| Crystal | Space group | Method | Result |
|---|---|---|---|
| Dy(SeO3)Cl | Pnma | HSE06 hybrid DFT | clamped-ion dielectric permittivity ε(∞) 3.06; refractive index (RI) 1.75; optical birefringence 0.091; below-bandgap Fresnel reflectance 0.074; electronic polarisability 10.8 Å³ per formula unit |
| chromium tin oxide CrSnO4 | P2_1/c | HSE06 hybrid DFT | clamped-ion dielectric permittivity ε(∞) 6.30; refractive index (RI) 2.51; optical birefringence 0.222; below-bandgap Fresnel reflectance 0.185; electronic polarisability 9.84 Å³ per formula unit |
| Ca2CrAsO6 | P2_1/m | r2SCAN+U and HSE06 | clamped-ion dielectric permittivity ε(∞) 4.21; vibrational part of the static dielectric constant 49.5; refractive index (RI) 2.05; optical birefringence 0.056; below-bandgap Fresnel reflectance 0.119; electronic polarisability 13.1 Å³ per formula unit |
| KTbP4O12 | P2_1 | r2SCAN meta-GGA | clamped-ion dielectric permittivity ε(∞) 2.59; vibrational part of the static dielectric constant 4.06; refractive index (RI) 1.61; optical birefringence 0.019; below-bandgap Fresnel reflectance 0.054; electronic polarisability 19.6 Å³ per formula unit |